Computed values

Calculations on Ca₄Sr₄Ba₄H₅F₁₉ (No. 5) with DFT-HSE06 yield a calculated minimum direct band gap of 5.96 eV, a calculated band gap including spin-orbit coupling of 5.95 eV, a theoretical density of 4.40 g/cm³ and a decomposition energy ΔE_d (compound minus competing phases) of 83 meV per atom. Calculations on HfTiO4 (P-1) with DFT-HSE06 yield a calculated minimum direct band gap of 5.05 eV and a calculated band gap including spin-orbit coupling of 4.91 eV. In experiments on HfTiO4 (orthorhombic, Pbcn), the optical gap is 3.42 eV (film, as deposited, indirect allowed transition, XPS Hf:Ti 0.48:0.52, optical absorption).